[PBEsol] Mg3Ag4In in #166, +0.5% biaxial strain in the (0001) plane: density of states N(E) averaged over approximately E_F ± 0.2 eV = 0.251 states/eV per atom, total energy per atom referenced to zero strain = 0.472 meV atom⁻¹, average in-plane normal stress (+ tensile, − compressive) = 0.853 GPa
[LDA (VWN)] PtPd3Ni2Si3 in #38, +1% uniaxial strain along [100]: density of states N(E) averaged over approximately E_F ± 0.2 eV = 0.222 states/eV per atom
[r²SCAN] TaRuIrCo in #47: density of states N(E) averaged over approximately E_F ± 0.2 eV = 0.761 states/eV per atom, mean Fermi speed = 4.084 10⁵ m/s
[r²SCAN] CoNiSi2 in #31, +1.5% biaxial strain in the (100) plane: density of states N(E) averaged over approximately E_F ± 0.2 eV = 0.328 states/eV per atom
[r²SCAN+D3(BJ)] LaB6 in Pm-3m, at 2.5 GPa: density of states N(E) averaged over approximately E_F ± 0.2 eV = 0.118 states/eV per atom
[PBEsol] Mn6RuPtN2 in #123, +0.75% biaxial strain in the (001) plane (remark: doubtful): density of states N(E) averaged over approximately E_F ± 0.2 eV = 0.841 states/eV per atom, DOS spin polarization near E_F = 24.09 %, maximum spin magnetic moment on a single atom = 3.084 μB, total energy per atom referenced to zero strain = 0.857 meV atom⁻¹, average in-plane normal stress (+ tensile, − compressive) = 2.430 GPa
[WC] Sr2MnCoO6 in #123: density of states N(E) averaged over approximately E_F ± 0.2 eV = 0.603 states/eV per atom, DOS spin polarization near E_F = -0.59 %, maximum spin magnetic moment on a single atom = 2.456 μB
[RPBE] NbSiC2 in #115: density of states N(E) averaged over approximately E_F ± 0.2 eV = 0.674 states/eV per atom, mean Fermi speed = 3.344 10⁵ m/s